Simulation summary

At the r2SCAN+rVV10 level, ErTlTe2(10-17) surface in R-3m shows a surface formation energy of 0.44 J/m². According to r2SCANh, Ga8Cu7NaO16 in C2/m has an E_form of -1.58 eV/atom. At the r2SCAN+rVV10 level, the (20-1) surface of C3AsN3F8 in C2/c shows a surface formation energy of 0.15 J/m². According to r2SCAN, Mn4Ce3Si4 in Immm has an E_form of -0.56 eV/atom. According to RPA, on RPBE's structures, ZnO(10-10) surface (sites: 1) has an E_ads(H) from the RPA of 0.58 eV. At the r2SCAN level, Li2BaMgP2O8(01-12) surface in P-3 shows a surface formation energy of 0.84 J/m². According to r2SCAN, P in an interstitial position (P_i) in W5Nb in Cmmm has a binding energy for single-P insertion of -4.25 eV, an effective volume of one added phosphorus atom of 20.5 Å3 and a net cell magnetic moment change ΔM for one added P atom of 0.00 μ_B. According to r2SCAN, Al7Pt4Ca3 in C2/m has an E_form of -0.93 eV/atom. According to r2SCAN, the (210) surface of Cu3AsSe2S2 in C2 has a surface formation energy of 0.31 J/m². At the r2SCAN level, Al2Sc(010) surface in Cmmm shows a WF of 3.91 eV. At the r2SCAN level, AlZn5La2 in Amm2 shows a crystallographic density Dx of 6.43 g cm⁻³, a decomposition energy (negative if stable) of 26 meV atom⁻¹, an E_coh of 2.75 eV/atom and a D(EF) of 0.44 per eV per atom. According to r2SCAN+rVV10, spinel Mg2GeO4(310) surface has a surface formation energy of 2.08 J/m². According to r2SCAN+rVV10, with faces that a learned potential relaxed and DFT didn't, MnBaAsF in P4/nmm has a formation energy of a 5 nm nanoparticle from MLIP-relaxed slabs (no DFT relaxation) of -2.124 eV/atom. According to r2SCAN+rVV10, HgTb6Se4 in C2/m has a crystallographic density Dx of 8.52 g cm⁻³, a decomposition energy (negative if stable) of 61 meV atom⁻¹ and a D(EF) of 0.45 per eV per atom. At the r2SCAN level, Ni3Cu3Li4Te2O16 in R32 shows an E_form of -1.28 eV/atom. At the HSE06 level, CdSbP in C2 shows a computed minimum direct energy gap of 1.36 eV and a computed band gap including spin-orbit coupling of 0.74 eV. At the r2SCAN level, MoBa3N3(10-10) surface in P6_3/m shows a surface formation energy of 0.61 J/m². At the QSGW with the vertex level, Mg2BiO4 in P222_1 shows an Eg (QSGW with vertex corrections) of 2.57 eV and a minimum vertical gap Eg,dir at the vertex-corrected QSGW level of 3.17 eV. At the r2SCAN+rVV10 level, CdCaSi2P4(211) surface in I-4 shows a surface formation energy of 0.89 J/m². According to r2SCAN+rVV10, AlGa2Sb3 in I-4m2 has a modulus of elasticity in shear of 34 GPa and an elastic modulus (E) of 85 GPa. According to r2SCAN+rVV10, ZrBi7Sb24Se48 in Cm has a crystallographic density Dx of 6.10 g cm⁻³, a decomposition energy (negative if stable) of 35 meV atom⁻¹, an E_coh of 3.09 eV/atom and a D(EF) of 0.09 per eV per atom. According to the study of adsorption in HSE06 (starting from r2SCAN's structures), Re2B3(10-10) surface in P6_3/mmc has a DFT-HSE06 adsorption energy of atomic hydrogen of -1.032 eV, a ΔE_ads(CO) at the HSE06 level of -2.59 eV and an atomic hydrogen adsorption energy minus CO adsorption energy with the HSE06 hybrid functional of 1.56 eV. According to LDA, GaVFe2 in Fm-3m has a modulus of elasticity in shear of 137 GPa and an elastic modulus (E) of 351 GPa. At the r2SCAN level, the (112) surface of ZrCuAu in I4mm shows a surface formation energy of 1.71 J/m². According to HSE06, CsNiS3C3N3 in P2_1/c has a computed minimum direct energy gap of 3.41 eV and a computed band gap including spin-orbit coupling of 3.39 eV. At the RPBE level, FeMn2Si(110) surface in F-43m shows a hydrogen adsorption energy calculated with the RPBE functional of -0.69 eV, a nitrogen adsorption energy calculated with the RPBE functional of -1.21 eV and a ΔE_H* − ΔE_N* (RPBE) of 0.513 eV. According to r2SCAN, ZnCu2SiTe2S2(100) surface in C2 has an IP of 4.73 eV. At the r2SCAN level, IrSrGe3 in I4mm shows an area fraction of {001} facets in the Wulff shape of 0.0 %. At the r2SCAN level, Ti2Ta2In in I4/mmm shows a modulus of elasticity in shear of 69 GPa and an elastic modulus (E) of 177 GPa. According to r2SCAN+rVV10, ZrAuGa2 in P4/mmm has a compression modulus of 131 GPa. At the HSE06 level, spinel SnZn2O4 shows a computed minimum direct energy gap of 2.32 eV. At the HSE06 level, CuAsSe in Pbcn shows a computed band-gap energy of 0.63 eV.